First-principles data

At the r²SCAN level, the neutral Ni vacancy (V_Ni) (site 4 of 5) in iron nickel silicide (FeNi₁₄Si) [P4/mmm] (32-atom supercell) shows a density of states within about 0.4 eV of the Fermi energy of 0.925 states/eV per atom, a degree of spin polarisation around EF of -62.22 %, a net spin magnetic moment per cell of 22.78 Bohr magnetons and a largest local magnetic moment (spin contribution) of 3.174 Bohr magnetons.
According to SCAN+rVV10, Mg replacing Ca (Mg_Ca) in triclinic CaGe₂O₅ (substitution level 1/4) (remark: doubtful: it includes the strain energy of another functional's geometry) has a ΔE_sub of 1.63 eV.
At the r²SCAN level, ordered Si₀.₅Ge₀.₅ [P3m1] shows a unit-cell parameter a of 3.925 Å and a cell parameter along the c axis of 9.593 Å.
According to r²SCAN, a film, in (112̄0) orientation, of Fe-Pt-Au compound FePt₂Au (about 8 Å thick, with lithium in place of the outermost gold) has a WF of 4.35 eV.
According to PET-OMat-S (machine-learned potential), the (010) surface plane of Ta-W-Mo compound TaW₂Mo [Immm] (8.9 Å slab) has a surface formation energy of 2.99 J m⁻².
According to r²SCAN, the (101̄1) surface plane of lithium calcium antimonide (Li₄CaSb₂) [R3̄m] (7.9 Å slab) has a CBM depth below vacuum of 1.54 eV.
At the r²SCAN level, Rb4ICl7 [Amm2] (remark: doubtful) shows a conduction-band effective mass of 1.61 mₑ.
According to HISS, the neutral Sn vacancy (V_Sn) (site 2 of 3) in Ba-Pd-Au-Sn compound Ba₂Pd₃AuSn₄ [P4̄m2] (30-atom supercell) has a density of states within about 0.4 eV of the Fermi energy of 0.447 states/eV per atom.
According to HISS, Pb replacing Ga (Pb_Ga) (site 1 of 3) in Fe-Ga compound FeGa [R3̄m] (substitution level 1/13) has a density of states within about 0.4 eV of the Fermi energy of 0.214 states/eV per atom, a degree of spin polarisation around EF of -6.54 %, a net spin magnetic moment per cell of 31.65 Bohr magnetons and a largest local magnetic moment (spin contribution) of 2.869 Bohr magnetons.
According to r2SCAN+rVV10+SOC, the (010) surface plane of rubidium indium phosphide (RbInP) [C2/m] (10.4 Å slab) has an ionization potential (IP) of 2.83 eV.
At the PBEsol+DMFT level, Ti2NbVPt12 [I4/mmm] shows a highest long-lived on-site d-electron moment in the paramagnetic (PM) phase of 2.284 Bohr magnetons and a largest instantaneous d-shell moment m_inst of 2.677 Bohr magnetons.
At the AM05 level, Ge replacing Ga (Ge_Ga) in magnesium gallium tin arsenide (MgGa₂SnAs₄) [I4̄2m] (substitution level 1/8) shows a computed HOMO-LUMO gap of 0.000 eV.
At the r²SCAN level, La4PdAg3 [P4/mmm] shows a computed band gap of 0.00 eV.
According to r²SCAN, the neutral Ir vacancy (V_Ir) (13-fold site) in Y-Ir-In compound Y₅Ir₄In [P4/mmm] (40-atom supercell) has a density of states within about 0.4 eV of the Fermi energy of 0.476 states/eV per atom.
At the optPBE-vdW level, Rh2In2Sn [P4/mbm] (remark: doubtful: it includes the strain energy of another functional's geometry) shows a formation energy from the elements of -0.25 eV atom⁻¹.
At the r2SCAN+rVV10 level, TiNbCN [C2/m] shows a formation energy from the elements of -1.29 eV atom⁻¹.